{"formula": "orthorhombic NiPt2Cu3", "sg": "Pmmm, no. 47", "xc": "HSEsol", "volume [Å³/atom]": 12.6}
{"formula": "NaAlSiTe4", "sg": "I-4", "xc": "SevenNet-l3i5 (machine-learned potential)", "bulk modulus [GPa]": 17}